First-principles data

We ran ωB97M-V//PBE0-D3(BJ) on gaseous Pd(nacnac)2 (nacnac: N,N'-dimethyl-2,4-pentanediiminato) and found that its ground-state spin multiplicity is 1. When gaseous MoCl2(CO)3⁻ (anion of: tricarbonyldichloromolybdenum) is calculated with ωB97M-V//ωB97X-D3(BJ), the ground-state spin multiplicity is 2. We ran ωB97M-V//PBE0-D3(BJ) on gaseous PtF2 (remark: spin-orbit coupling is treated only roughly) and found that its ground-state spin multiplicity is 3. When gaseous NSi2H6⁺ (rearranged, cation of: disilylaminyl radical) is calculated with ωB97M-V//ωB97X-D3(BJ), the ground-state spin multiplicity is 1. When gaseous Co(NMe2)⁺ (cation of: (dimethylamido)cobalt) is calculated with ωB97M-V//ωB97X-D3(BJ), the ground-state spin multiplicity is 4. We ran ωB97M-V//ωB97X-D3(BJ) on gaseous TaMeCl3⁻ (anion of: trichloro(methyl)tantalum) (remark: a ground state's spin is unsure) and found that its ground-state spin multiplicity is 3. When gaseous HfI2⁻ (anion of: hafnium diiodide) is calculated with ωB97M-V//ωB97X-D3(BJ), the ground-state spin multiplicity is 2. When gaseous SbEt⁺ (cation of: ethylantimony) is calculated with ωB97M-V//ωB97X-D3(BJ), the ground-state spin multiplicity is 2. When gaseous IrH2F2⁻ (anion of: difluorodihydridoiridium) is calculated with ωB97M-V//ωB97X-D3(BJ), the ground-state spin multiplicity is 1. When gaseous Rh(C2H4) (name: (ethylene)rhodium) is calculated with ωB97M-V//ωB97X-D3(BJ), the ground-state spin multiplicity is 2. When gaseous Mn(nacnac)2 (nacnac: N,N'-dimethyl-2,4-pentanediiminato) is calculated with ωB97M-V//PBE0-D3(BJ), the ground-state spin multiplicity is 6. We ran ωB97M-V//PBE0-D3(BJ) on gaseous Cr(C2Me2)(CO)5 (C2Me2: 2-butyne) and found that its ground-state spin multiplicity is 1. When gaseous SnH2Et⁻ (anion of: ethyldihydridotin) is calculated with ωB97M-V//ωB97X-D3(BJ), the ground-state spin multiplicity is 1. When gaseous W(O)Me2⁺ (cation of: dimethyloxotungsten) is calculated with ωB97M-V//ωB97X-D3(BJ), the ground-state spin multiplicity is 2. When gaseous Rh(MeCp)2⁻ (anion of: bis(methylcyclopentadienyl)rhodium) is calculated with ωB97M-V//ωB97X-D3(BJ) (remark: a ground state's spin is unsure), the ground-state spin multiplicity is 3. We ran ωB97M-V//ωB97X-D3(BJ) on gaseous BCl(NEtMe)⁻ (anion of: chloro(ethylmethylamido)boron) and found that its ground-state spin multiplicity is 1.